{"formula": "K3Ce2PrS6", "sg": "#12", "xc": "r2SCAN+rVV10", "net moment without the 4f moments of Pr [μB per formula unit]": 2, "magnetisation without the 4f moments of Pr [T]": 0.070}
{"formula": "Na2CePrSe4", "sg": "#10", "xc": "r2SCAN+rVV10", "net moment without the 4f moments of Pr [μB per formula unit]": 0.00}
{"formula": "CePrH2Cl4", "sg": "#187", "xc": "r2SCAN+rVV10", "net moment without the 4f moments of Pr [μB per formula unit]": 0.00}